DFT results

Formula  Symmetry  Case  Method  Remark  Surface energy per unit area [J/m²]
chalcopyrite MgSiAs₂  #122  (110) slab, 8.4-Å-thick slab  PBEsol+D3(BJ)  doubtful: it includes the strain energy of another functional's geometry  0.99
W₃Ge₂Si₄  #12  (010) slab, 6.9-Å-thick slab  MACE-MPA-0 (machine-learned potential)  -  1.69